First-principles data

Task: estimate the DFT (PBE) result for TmPt3B (I4mm).
Answer: shear modulus 48.4 GPa and Young's modulus 133 GPa

Q: What does r2SCAN meta-GGA give for SrNiSi3 (I4mm)?
A: The shear modulus is 63 GPa and the Young's modulus is 155 GPa.

Task: estimate the r2SCAN meta-GGA result for Ni3Cd2In (P6/mmm).
Answer: shear modulus 44 GPa and Young's modulus 117 GPa

Q: What does DFT (PBE) give for HoRuB2 (Pnma)?
A: The shear modulus is 111 GPa and the Young's modulus is 279 GPa.

Q: What does r2SCAN+rVV10 give for Tl2SrTa2O7 (C2/m)?
A: The shear modulus is 40 GPa and the Young's modulus is 106 GPa.

Q: What does r2SCAN meta-GGA give for Y2CBr (P63/mmc)?
A: The shear modulus is 52 GPa and the Young's modulus is 127 GPa.

Q: What does r2SCAN meta-GGA give for NiSiP4 (P21/c)?
A: The shear modulus is 104 GPa and the Young's modulus is 248 GPa.

Task: estimate the r2SCAN+rVV10 result for KNa3TeO5 (C2/m).
Answer: shear modulus 24 GPa and Young's modulus 63 GPa

Task: estimate the r2SCAN meta-GGA result for ScBeGe (P63/mmc).
Answer: shear modulus 85 GPa and Young's modulus 200 GPa

Q: What does r2SCAN meta-GGA give for LiPuO3 (P63/mmc)?
A: The shear modulus is 46.9 GPa and the Young's modulus is 129 GPa.

Task: estimate the r2SCAN+rVV10 result for TlRh2SbO6 (C2/m).
Answer: shear modulus 31 GPa and Young's modulus 80 GPa

Task: estimate the r2SCAN meta-GGA result for YNiB2 (Cmcm).
Answer: shear modulus 122 GPa and Young's modulus 297 GPa